First-principles data

adsorbed layer of N atoms on Al/Ru-terminated RuAl(110), surface cell area 1.01 nm² | rev-vdW-DF2 | Φ at 7.9 adsorbates per nm² 5.50 eV | average QTAIM (Bader) charge per adsorbate at 7.9 nm⁻² -1.30 e
cubic hafnium mononitride (Fm-3m, #225), substrate-free layer, 2.99 nm thick, parallel to the (111) plane, 23-layer slab, Hf-terminated on both sides | PBEsol on rescaled r²SCAN geometries (remark: this method missed its lab check on elements' work functions) | electron work function 4.58 eV
orthorhombic titanium monosilicide (Pnma, #62), unsupported nanowire of diameter 1.02 nm with its axis along [010], made, 20 atoms/cell, cell formula Ti10Si10 | r2SCAN meta-GGA (remark: this method missed its lab check on elements' work functions; magnetic here, unlike the bulk, perhaps spuriously) | electron work function 3.84 eV
cubic tantalum mononitride (Fm-3m, #225), unsupported nanowire of diameter 0.74 nm with its axis along [100], made, 18 atoms/cell, cell formula Ta9N9 | RPBE on rescaled r²SCAN geometries (remark: this method missed its lab check on elements' work functions) | electron work function 3.42 eV
cubic elemental silver (Fm-3m, #225), unsupported nanowire of diameter 2.29 nm with its axis along [110], made, 69-atom repeat unit | RPBE on rescaled r²SCAN geometries (remark: this method missed its lab check on elements' work functions) | electron work function 4.06 eV
MoP (P-6m2), free-standing 0.65 nm thick (11-20) film, 4 atomic layers, with 5.6 Cl atoms/nm² adsorbed in an ordered layer on the top face | PBEsol on rescaled r²SCAN geometries (remark: this method missed its lab check on elements' work functions) | electron work function W, mean of the top and bottom sides 4.79 eV
tetragonal zirconium trialuminide (I4/mmm, #139), unsupported nanowire of diameter 0.94 nm with its axis along [100], made, D0₂₃ structure, 16 atoms per repeat unit, composition Al12Zr4 | PBEsol on rescaled r²SCAN geometries (remark: this method missed its lab check on elements' work functions) | electron work function 3.80 eV
tetragonal tantalum arsenide (I41md, #109), substrate-free layer, 0.59 nm thick, parallel to the (001) plane, thickness: 4 atomic layers, termination: asymmetric (Ta on top), adsorbate: O (ordered, top side only), coverage: 8.4 atoms/nm² | r2SCAN meta-GGA (remark: this method missed its lab check on elements' work functions) | electron work function W, mean of the top and bottom sides 5.18 eV
CH3 adlayer on Al-terminated Ni2Al3(10-11), surface cell area 1.21 nm² | rev-vdW-DF2 (remark: the surface itself rearranges; may be far too high, as forms that rebuild the surface were set aside) | Φ at 11.6 adsorbates per nm² 4.21 eV | average QTAIM (Bader) charge per adsorbate at 11.6 nm⁻² -0.76 e
initially bare TiN(100), after adsorbing 1.4 S per nm², 0.71 nm² cell | RPBE//r²SCAN+rVV10 (remark: a rebuilt layer, which a real surface needn't reach) | φ 4.47 eV | work function change relative to the unmodified surface 1.84 eV
tetragonal titanium aluminide (P4/mmm, #123), unsupported nanowire of diameter 1.27 nm with its axis along [001], made, 4-atom-cell indexing, 32-atom axial period of stoichiometry Al16Ti16 | PBEsol on rescaled r²SCAN geometries (remark: this method missed its lab check on elements' work functions) | electron work function 3.78 eV
initially clean Ir(100) after adsorption of 20.4 F atoms per nm², 1.18 nm² surface cell | rev-vdW-DF2//r²SCAN+rVV10 (remark: a rebuilt layer, which a real surface needn't reach; r2SCAN+rVV10 missed its lab check on level shifts) | φ 7.89 eV | work function change relative to the unmodified surface 2.09 eV
tetragonal copper dialuminide (I4/mcm, #140), substrate-free layer, 1.1 nm thick, parallel to the (100) plane, 11-layer slab, Al-terminated on both sides, outermost Al–Al interlayer spacing 1.09 Å before relaxation, ordered F adlayer on the top surface at 3.5 atoms/nm² | r2SCAN meta-GGA (remark: this method missed its lab check on elements' work functions; partly reconstructed from the ideal cut) | electron work function W, mean of the top and bottom sides 4.96 eV
initially clean Al(100) after adsorption of 9.4 I atoms per nm², 1.27 nm² surface cell | rev-vdW-DF2//r²SCAN+rVV10 (remark: a rebuilt layer, which a real surface needn't reach; r2SCAN+rVV10 missed its lab check on level shifts) | φ 5.15 eV | work function change relative to the unmodified surface 0.71 eV
initially clean Au(100) after adsorption of 8.9 S atoms per nm², 1.34 nm² surface cell | r²SCAN+rVV10 (remark: a rebuilt layer, which a real surface needn't reach; this method missed its lab check on level shifts) | φ 5.81 eV | work function change relative to the unmodified surface 0.68 eV
tetragonal tantalum phosphide (I41md, #109), substrate-free layer, 3.04 nm thick, parallel to the (112) plane, Ta-terminated upper face, dissimilar lower face, 28 atomic layers | RPBE on rescaled r²SCAN geometries (remark: this method missed its lab check on elements' work functions) | electron work function W, mean of the top and bottom sides 3.99 eV
orthorhombic rhodium silicide (Pnma, #62), unsupported nanowire of diameter 0.61 nm with its axis along [100], made, 12 atoms/cell, cell formula Rh6Si6 | RPBE on rescaled r²SCAN geometries (remark: this method missed its lab check on elements' work functions) | electron work function 4.50 eV
orthorhombic nickel monosilicide (Pnma, #62), substrate-free layer, 1.28 nm thick, parallel to the (100) plane, 20-atomic-layer slab, Si-terminated on both sides, unrelaxed spacing of 0.87 Å to the subsurface Ni layer, ordered O adlayer of 5.4 atoms/nm² on the top surface | r2SCAN meta-GGA (remark: this method missed its lab check on elements' work functions) | electron work function W, mean of the top and bottom sides 5.48 eV
orthorhombic Ru2Si (Pnma, #62), unsupported nanowire of diameter 0.79 nm with its axis along [010], made, 15 atoms/cell, cell formula Ru10Si5 | PBEsol on rescaled r²SCAN geometries (remark: this method missed its lab check on elements' work functions) | electron work function 4.54 eV
cubic OsAl (Pm-3m, #221), unsupported nanowire of diameter 0.8 nm with its axis along [110], made, 16 atoms/cell, cell formula Al8Os8 | RPBE on rescaled r²SCAN geometries (remark: this method missed its lab check on elements' work functions; partly reconstructed from the ideal cut) | electron work function 4.21 eV
an adlayer of atomic Cl on Al/Cu-terminated η2-CuAl(001) (axes b < c < a), 1.23 nm² cell | rev-vdW-DF2 (remark: the surface itself rearranges) | Φ at 8.1 adsorbates per nm² 5.60 eV | average QTAIM (Bader) charge per adsorbate at 8.1 nm⁻² -0.79 e | Φ at 9.7 adsorbates per nm² 5.22 eV | average QTAIM (Bader) charge per adsorbate at 9.7 nm⁻² -0.78 e
CH3O on CoSi2(110) with mixed Co/Si termination, surface cell area 1.21 nm² | rev-vdW-DF2 (remark: the surface itself rearranges; at best metastable in rev-vdW-DF2; may be far too high, as forms that rebuild the surface were set aside) | Φ at 13.2 adsorbates per nm² 2.57 eV | average QTAIM (Bader) charge per adsorbate at 13.2 nm⁻² -0.84 e
cubic nickel disilicide (Fm-3m, #225), substrate-free layer, 1.24 nm thick, parallel to the (111) plane, 12-atomic-layer slab, Si-terminated on both sides, unrelaxed spacing of 0.78 Å to the subsurface Ni layer, ordered N adlayer of 8 atoms/nm² on the top surface | PBEsol on rescaled r²SCAN geometries (remark: this method missed its lab check on elements' work functions) | electron work function W, mean of the top and bottom sides 5.53 eV
Al3Ti (I4/mmm), free-standing 0.43 nm diameter [001] nanowire, D022 structure, 8 atoms per repeat, as Al6Ti2 | r2SCAN meta-GGA (remark: this method missed its lab check on elements' work functions; partly reconstructed from the ideal cut; magnetic here, unlike the bulk, perhaps spuriously) | electron work function 3.70 eV